DFT results

[r2SCAN] NaCl-type hafnium carbide, -2% biaxial strain in the (001) plane: DOS near EF (about ±0.2 eV) = 0.121 states/eV per atom
[r²SCAN+D3(BJ)] Ag6InSn (space group #123): DOS near EF (about ±0.2 eV) = 0.266 states/eV per atom